DFT results

WMnZn₂S₆ (Pc) / r2SCAN+rVV10 / maximum magnetic moment on an individual atom: 2.86 μB / J_s: 0.00 T / FM stabilisation energy against the most favourable competing order: -28 meV per magnetic atom
Ti₆In₃Sc₂S₁₆ (101̄4) surface (R3m) / r2SCAN meta-GGA / surface energy γ: 0.39 J/m2